DFT results

Crystal & Space group & System & Theory & Result \\
\hline
rutile TiO2 & P42/mnm & +3% uniaxial strain along [001], other dimensions held & revPBE & strain energy E_s 13.07 meV atom⁻¹; uniaxial stress (tension positive) 12.54 GPa \\
SrBaSi₄ & P2/m, No. 10 & +1.5% (010) biaxial strain & PET-MAD-S 1.6 (machine-learned potential) & strain energy E_s 3.235 meV atom⁻¹; ⟨σ_∥⟩ (tension positive) 1.392 GPa \\